Formula	Space group	Method	Polycrystalline longitudinal sound velocity [km/s]	Polycrystalline shear wave velocity [km/s]	Elastic Debye temperature θ_D [K]
ordered Li3Sb0.75As0.25	Pm-3m, cubic	GGA-PBEsol	4.746	2.981	385.1
ZnIrTiMg	F-43m, cubic	PET-OMAD-S (machine-learned potential)	4.706	2.236	304.7
Cd2SiGeP4	I-4	r²SCAN	5.590	3.100	367.8
Ga2AlZr6C3	C2/m, monoclinic	GGA-PBEsol	6.109	3.495	453.1
Be3CdTe4	Cm	GGA-PBEsol	4.103	2.283	259.1
IrVGe	F-43m, cubic	PET-OMAD-S (machine-learned potential)	4.946	2.295	304.6
Al3CuRuFe	I4/mmm, tetragonal	GGA-PBEsol	6.761	3.815	543.7
WSnCu6SeS7	R3m, rhombohedral	GGA-PBEsol	4.302	2.150	265.7